Calculated properties

tetragonal PbZrO$_{2}$I$_{2}$ [P4mm] | HSE06@PBE | calculated VBM–CBM gap 2.06 eV
cubic Ca$_{6}$BiPbN$_{2}$ [Fm$\bar{3}$m] | GGA-PBEsol | cell volume per atom 22.8 Å^3/atom